Calculated properties

[PBEsol] orthorhombic PbGaCu₆ (No. 25): theoretical density = 10.10 g/cc, average nearest-neighbor distance ⟨dNN⟩ = 2.545 Å, a-axis length = 4.189 Å, unit cell dimension b = 5.624 Å, c-axis length = 4.592 Å, average Pb-site bond length (12 nearest neighbors) = 2.771 Å
[PBEsol] orthorhombic FeMg₃F₈ (No. 65): longest F–X distance (X = first-shell neighbor) = 2.094 Å
[PBEsol] hexagonal W₄ZrC₅ (No. 187), using the NbW₄C₅ cell parameters: average nearest-neighbor distance ⟨dNN⟩ = 2.175 Å, average Zr-site bond length (6 nearest neighbors) = 2.319 Å
[AM05] monoclinic AgAuRh₂ (No. 10), using the Pt₂AuAg cell parameters: density of electronic states g(E) within roughly 0.2 eV on either side of the Fermi level = 1.489 states/eV per atom, ⟨vF⟩ = 2.964 10⁵ m/s, highest spin moment of any atom = 0.001 μ_B
[PBE] trigonal Al₂Ru₃Ti (No. 164): theoretical density = 8.060 g/cc, average nearest-neighbor distance ⟨dNN⟩ = 2.602 Å, a-axis length = 4.301 Å, c-axis length = 5.210 Å, average Ti-site bond length (8 nearest neighbors) = 2.635 Å
[PBE] Pd₅ZnBr₂, 2D slab: density of electronic states g(E) within roughly 0.2 eV on either side of the Fermi level = 0.823 states/eV per atom
[r²SCAN] trigonal Cd₄Hg₂Se₅Te (No. 156): formation energy from the elements = -0.55 eV per atom
[PET-OMat-S (machine-learned potential)] monoclinic NiCoRu₂Si₈ (No. 8): formation energy from the elements = -0.40 eV per atom
[revPBE] rhombohedral BiAg₂InSb₂ (No. 160) (remark: doubtful): density of electronic states g(E) within roughly 0.2 eV on either side of the Fermi level = 0.281 states/eV per atom
[SevenNet-l3i5 (machine-learned potential)] tetragonal Ti₄LaCa₂LiO₁₂ (No. 139): volume per atom = 11.8 A^3/atom
[PET-OMAD-S (machine-learned potential)] orthorhombic Sn₃In₃Lu₂ (No. 25): lowest q = 0 optical phonon frequency ν_opt (minus sign if imaginary) = 45.81 1/cm
[PBEsol] cubic strontium stannate (SrSnO₃) (No. 221), using the SrTiO₃ cell parameters (remark: without LO-TO splitting): maximum zone-center phonon frequency (no LO-TO splitting) = 886 1/cm